DFT results

When F on O's site next to La on Hf's site in monoclinic HfO2 [P21/c] (charge +1, spin 1/2, on the O site with 3 Hf at a mean 2.08 Å, about C1 symmetry, nucleus: Hf with 7 O at 2.02 to 2.46 Å, 2.04 Å from the atom with the most spin) is calculated with r2SCAN on HSE06 geometries (remark: the isotropic part lacks core polarization), the Hf-177 isotropic HFCC is -19.3 MHz and the axial part (A∥ − A_iso)/2 of the ¹⁷⁷Hf hyperfine tensor is -0.86 MHz. When W replacing Hf neighboring a vacancy on the O sublattice in ordered Hf0.5Zr0.5O2 [Pc] (polar orthorhombic phase, Hf and Zr in alternate (001) planes, charge 0, spin 1, on the O site with 2 Hf and 2 Zr at a mean 2.19 Å, about C1 symmetry, nucleus: Hf with 6 O at 2.01 to 2.22 Å, 3.52 Å from the atom with the most spin) is calculated with r2SCAN on HSE06 geometries (remark: hardly checked against measurements for such a metal; the isotropic part lacks core polarization), the Hf-177 isotropic HFCC is -7.75 MHz and the axial part (A∥ − A_iso)/2 of the ¹⁷⁷Hf hyperfine tensor is -0.55 MHz. We ran r2SCAN on HSE06 geometries on N replacing O neighboring N replacing O in zircon-type hafnium silicate (charge -1, spin 1/2, about C1 symmetry, nucleus: Hf with 2 N at 2.03 to 2.24 Å and 6 O at 2.15 to 2.36 Å, 2.24 Å from the atom with the most spin) (remark: this charge is never the stable one; the isotropic part lacks core polarization) and found that its Hf-177 isotropic HFCC is -20.3 MHz and its axial part (A∥ − A_iso)/2 of the ¹⁷⁷Hf hyperfine tensor is -0.62 MHz. We ran PBEsol on HSE06 geometries on Hf replacing Si neighboring Zr replacing Si in α-quartz silica (charge +1, spin 1/2, about C1 symmetry, nucleus: Hf with 4 O at 1.90 to 2.08 Å, part of the defect, 2.08 Å from the atom with the most spin) (remark: the isotropic part lacks core polarization) and found that its Hf-177 isotropic HFCC is -21.4 MHz and its axial part (A∥ − A_iso)/2 of the ¹⁷⁷Hf hyperfine tensor is 4.44 MHz.